DFT results

Q: What does r2SCAN+rVV10 give for a surface Cu atom (bonded to 9 Cu, and to Sn of the adsorbate; level with the adsorbate-free surface's top heavy atom; one of 3 alike) beside reacted Sn(NMe2)4 (split into C6H18N3Sn (on Cu) and C2H6N (on Cu)) on bare Cu(111) surface (at a coverage of 0.67/nm²) (remark: other products may be lower)?
A: The shortest Cu–Cu bond is 2.47 Å, the longest Cu-Cu bond distance is 2.58 Å and the surface–adsorbate Cu–Sn bond length is 2.68 Å.